the reaction NH3* → NH2* + H* on Mo(110) precovered with 2.9 (CH3)3CN per nm², 1.75 nm² cell / r²SCAN+rVV10//rev-vdW-DF2 (remark: not checked against measurements) / reaction energy at infinite separation of the adsorbed species: -1.06 eV
isolated Pd⁰–Bi⁰ atom pair, screened-to-unscreened ratio of the internuclear potential, for the lowest state found / scalar-relativistic r²SCAN (remark: not checked against measurements) / φ(r = 0.4 Å): 0.0615 / φ(r = 0.45 Å): 0.0484 / φ(r = 0.5 Å): 0.0389 / φ(r = 0.6 Å): 0.0262 / φ(r = 0.7 Å): 0.0178 / φ(r = 0.8 Å): 0.0121